First-principles data

Task: estimate the r2SCAN+rVV10 result for the band of the O-H stretch of weakly hydrogen-bonded OH bonded to Si (the higher in wavenumber of 2 such; 2 modes per cell) at the reacting site after the step O-H* + HfCl4 → O-HfCl3* + HCl on SiO2(101) (α-cristobalite, 4.9 single silanols/nm²) (1.6 nm² surface cell) (remark: such values missed their lab check in r2SCAN+rVV10; the product may have lower forms).
Answer: harmonic wavenumber (intensity-weighted mean) 3780 cm-1 and harmonic wavenumber with D in place of H 2754 cm-1

Task: estimate the r2SCAN+rVV10 result for the band of the symmetric stretch of H bonded to B and Si (mixed with the antisymmetric stretch of H bonded to B and Si; one mode per cell) at the reacting site after the step B2H6(g) → BH3* + BH3(g) (at the two atoms of one dimer (bare Si and bare Ge)) on Si(001)-(2×1) surface terminated with hydrogen except at the reaction site (2.4 nm² surface cell) (remark: the product may have lower forms).
Answer: harmonic wavenumber 1719 cm-1 and harmonic wavenumber with D in place of H 1237 cm-1

Q: What does PBEsol give for the band of the symmetric N-H stretch of NH2 bonded to two Hf (4 modes per cell) on aminated monoclinic HfO2(001), with 3.8 bridging NH2 and 3.8 bridging OH per nm² (1.1 nm² cell) (remark: such values missed their lab check in r2SCAN+rVV10)?
A: The harmonic wavenumber (intensity-weighted mean) is 3396 cm-1.

Q: What does r2SCAN+rVV10 give for the band of the rock of CH3 bonded to C (mixed with the rock of CH3 bonded to N; rock of CH2 bonded to C and N; the highest in wavenumber of 4 such; 2 modes per cell) at the reacting site after the step Hf(NEtMe)4 → Hf(NEtMe)3* + NEtMe* on clean β-Si3N4(0001) surface (1.5 nm² surface cell) (remark: such values missed their lab check in r2SCAN+rVV10; the product may have lower forms)?
A: The harmonic wavenumber (intensity-weighted mean) is 1221 cm-1.

Task: estimate the PBEsol result for the band of the O-H stretch of OH bonded to two Al (one mode per cell) at the reacting site after the step O-H* + SiH3(NSi2H6) → O-SiH3* + disilazane on (0001)-oriented α-Al2O3 with a hydroxylated surface (15.3 bridging OH sites/nm²) (1.4 nm² surface cell) (remark: such values missed their lab check in r2SCAN+rVV10; the product may have lower forms).
Answer: harmonic wavenumber 3607 cm-1